Computed values

Crystal  Symmetry  Case  Theory  Remark  Ionization potential [eV]
alpha-lithium gallium oxide  -  (11-20) face, 4.3 Å film  DFT (PBEsol)  -  5.4
InGaS2  R3m  sheet, 3 layers  r2SCAN+D3(BJ)  doubtful  5.5
InGaSb2  P3m1  (11-20) surface, 4.5 Å film  DFT (PBE)  -  5.0
Cd5S4Se  R3m  (11-20) surface, 4.2 Å film  r2SCAN meta-GGA  -  6.1